Calculated properties

Ga-Zn-O in the amorphous phase (Ga:Zn at. ratio 2:1), Ga atom (neighbours O at 1.89, 1.91, 1.92, 1.99 and 2.10 Å; nearest metal Zn at 2.73 Å; 3.94 Å from the defect) at an O vacancy (charge +2; the missing O was bonded to 2 Ga and 1 Zn; nearest metals Ga at 1.9 Å, Ga at 2.0 Å, Zn at 2.0 Å, Zn at 3.2 Å and Ga at 3.3 Å)
functional: r²SCAN
remark: not checked against measurements; a learned potential made the glass; includes a lasting rearrangement of the glass; without the cell's charged background, about 0.2 eV higher per unit of positive charge; with the core hole its sign may differ
initial-state Ga 1s binding energy relative to the average for gallium in the defect-free film: 0.24 eV
Ga 1s binding energy shift in the initial-state approximation, relative to the same atom without the defect: 0.34 eV